Simulation summary

crystal  symmetry  system  method  remark  result
p(2×2) buckled-dimer reconstruction of clean Si(100)  -  band of the rock of CH3 bonded to C (mixed with the C-C stretch of CH3 bonded to C; N-C stretch of CH3 bonded to N; the 3rd highest in wavenumber of 4 such; 2 modes per cell) at the reacting site after the step Hf(NEtMe)4 → Hf(NEtMe)3* + NEtMe*, 1.2 nm² supercell  r²SCAN+rVV10  the product may have lower forms  mean harmonic wavenumber weighted by IR intensity 1015 1/cm
alpha-quartz SiO2  P3221  N on O's site next to interstitial F, charge 0, C1 symmetry, local vibrational mode: the only one, shared by the defect's N and F, in a phonon gap  RPBE at r²SCAN's lattice  its lab check passed, but had no case like this  harmonic wavenumber ν̃ 950 1/cm